Calculated properties

With DFT (r2SCAN), we obtain for cristobalite-type BAsO₄ [I-4, No. 82] a formation energy per atom of -1.82 eV atom⁻¹.

Calculations on Y₂CuGe₃ [Fmmm, No. 69] with r2SCAN+rVV10 yield a formation energy per atom of -0.76 eV atom⁻¹.